DFT results

the (111) Cu3Ni surface (Pm-3m) (t_film = 4.1 Å) was studied in DFT-PBEsol, where its mean distance to the nearest neighbour equals 2.420 Å, its distance between the film's outermost nuclei equals 2.075 Å and its shortest distance between two atoms equals 2.420 Å.
Within DFT-PBEsol, the (100) surface of GaAl2Sb3 (Imm2) (6.5 Å film) is found to have a mean distance to the nearest neighbour of 2.659 Å, a distance between the film's outermost nuclei of 4.901 Å and a shortest distance between two atoms of 2.642 Å.
the (001) HfPtSi surface (Pnma) (t_film = 15.0 Å) was studied in DFT-PBEsol, where its mean distance to the nearest neighbour equals 2.541 Å, its distance between the film's outermost nuclei equals 13.64 Å and its shortest distance between two atoms equals 2.426 Å.
Within DFT-PBE, the (100) LiBGeO4 surface (I-4) (t_film = 11.4 Å) is found to have a mean distance to the nearest neighbour of 1.584 Å, a distance between the film's outermost nuclei of 10.46 Å and a shortest distance between two atoms of 1.449 Å.
Within DFT-PBEsol, the (100) CoCu surface (C2/m) (t_film = 16.2 Å) is found to have a mean distance to the nearest neighbour of 2.400 Å, a distance between the film's outermost nuclei of 14.29 Å and a shortest distance between two atoms of 2.343 Å.
Within DFT-PBEsol, a (111)-oriented surface of awaruite (Ni3Fe) (t_film = 4.0 Å) is found to have a mean distance to the nearest neighbour of 2.388 Å, a distance between the film's outermost nuclei of 1.952 Å and a shortest distance between two atoms of 2.388 Å.
Within DFT-r2SCAN, the (010) surface of Ge2Sc2SeTe4 (Cm) (8.6 Å film) is found to have a mean distance to the nearest neighbour of 2.705 Å, a distance between the film's outermost nuclei of 6.636 Å and a shortest distance between two atoms of 2.523 Å.
the (100) TaMo2 surface (Fmmm) (t_film = 9.5 Å) was studied in DFT-PBEsol, where its mean distance to the nearest neighbour equals 2.635 Å, its distance between the film's outermost nuclei equals 7.881 Å and its shortest distance between two atoms equals 2.582 Å.
The (10-10) surface of NaNbS2 (P63/mmc) (8.9 Å film) was studied in DFT-PBE, where its mean distance to the nearest neighbour equals 2.546 Å, its distance between the film's outermost nuclei equals 7.881 Å and its shortest distance between two atoms equals 2.455 Å.
The (100) surface of PdP2 (C2/c) (11.8 Å film) was studied in DFT-r2SCAN, where its mean distance to the nearest neighbour equals 2.241 Å, its distance between the film's outermost nuclei equals 8.956 Å and its shortest distance between two atoms equals 2.202 Å.
Within PBE+D3(BJ), a sheet of CuC2N2S2 (P-1) (1 layer thick) (remark: not the ground state) is found to have a mean distance to the nearest neighbour of 1.407 Å, a height between the outermost atoms of 3.465 Å, a lattice constant a of 3.840 Å and a lattice constant b of 5.472 Å.
Within DFT-PBE, the (11-20) MgInAlO4 surface (R3m) (t_film = 8.3 Å) is found to have a mean distance to the nearest neighbour of 1.927 Å, a distance between the film's outermost nuclei of 6.896 Å and a shortest distance between two atoms of 1.781 Å.
the (110) AgCuZn2 surface (P4/mmm) (t_film = 4.3 Å) was studied in DFT-PBE, where its mean distance to the nearest neighbour equals 2.608 Å, its distance between the film's outermost nuclei equals 2.314 Å and its shortest distance between two atoms equals 2.559 Å.
the (11-20) NaLiAl2S4 surface (P3m1) (t_film = 9.6 Å) was studied in DFT-PBE, where its mean distance to the nearest neighbour equals 2.299 Å, its distance between the film's outermost nuclei equals 9.444 Å and its shortest distance between two atoms equals 2.109 Å.
the (100) YScInN3 surface (Imm2) (t_film = 10.0 Å) was studied in DFT-PBE, where its mean distance to the nearest neighbour equals 2.171 Å, its distance between the film's outermost nuclei equals 8.446 Å and its shortest distance between two atoms equals 2.052 Å.
Within DFT-PBE, the (110) HfSnO4 surface (C2/m) (t_film = 11.3 Å) is found to have a mean distance to the nearest neighbour of 2.029 Å, a distance between the film's outermost nuclei of 9.983 Å and a shortest distance between two atoms of 1.944 Å.
the (100) Ni3Cu surface (I4/mmm) (t_film = 5.3 Å) was studied in DFT-PBE, where its mean distance to the nearest neighbour equals 2.466 Å, its distance between the film's outermost nuclei equals 3.614 Å and its shortest distance between two atoms equals 2.445 Å.
the (100) HfZrN2 surface (Pmmn) (t_film = 7.9 Å) was studied in DFT-PBEsol, where its mean distance to the nearest neighbour equals 2.154 Å, its distance between the film's outermost nuclei equals 6.271 Å and its shortest distance between two atoms equals 2.069 Å.
Within PBE+D3(BJ), a sheet of GaGeTe (R-3m) (1 layer) is found to have a mean distance to the nearest neighbour of 2.521 Å, a height between the outermost atoms of 8.261 Å and a lattice constant a of 4.066 Å.
the (100) Si3C2Ge surface (Imm2) (t_film = 9.4 Å) was studied in DFT-PBEsol, where its mean distance to the nearest neighbour equals 1.957 Å, its distance between the film's outermost nuclei equals 9.356 Å and its shortest distance between two atoms equals 1.802 Å.
Within r2SCAN+D3(BJ), a sheet of InGa3Se4 (Cm) (2 layers) is found to have a mean distance to the nearest neighbour of 2.474 Å, a height between the outermost atoms of 13.22 Å and a mean spacing of the layers of 8.182 Å.
Within DFT-PBEsol, the (001) Sr2CuO3 surface (Immm) (t_film = 18.8 Å) is found to have a mean distance to the nearest neighbour of 2.121 Å, a distance between the film's outermost nuclei of 16.35 Å and a shortest distance between two atoms of 1.919 Å.
Within DFT-PBE, the (110) face-centered cubic Co surface (t_film = 10.0 Å) is found to have a mean distance to the nearest neighbour of 2.406 Å, a distance between the film's outermost nuclei of 8.463 Å and a shortest distance between two atoms of 2.364 Å.
the (100) Cd2ZnS2Se surface (I-4m2) (t_film = 8.1 Å) was studied in DFT-r2SCAN, where its mean distance to the nearest neighbour equals 2.425 Å, its distance between the film's outermost nuclei equals 6.728 Å and its shortest distance between two atoms equals 2.290 Å.